First-principles data

compound & symmetry & case & theory & remark & result \\
\hline
cristobalite-like boron arsenate & - & neutral B vacancy, 30-site supercell & HSE06@PBE & doubtful & calculated widest DOS gap near the Fermi level E$_{F}$ 3.152 eV \\
scandium gallium arsenide ScGaAs$_{2}$ & P3m1, No. 156 & - & r2SCAN meta-GGA & - & highest zone-center phonon frequency of the computed cell 281.8 cm⁻¹ \\
tantalum niobium carbide TaNbC & P3m1, No. 156 & - & PET-OMat-S (machine-learned potential) & without LO-TO splitting & maximum zone-center phonon frequency (no LO-TO splitting) 630 cm⁻¹ \\
BiSbAs$_{2}$O$_{10}$ & P$\bar{1}$, No. 2 & neutral O vacancy (site 2 of 5), 28-atom supercell, referenced to the pure elements & SevenNet-l3i5 (machine-learned potential) & - & E$_{f}$ 1.63 eV \\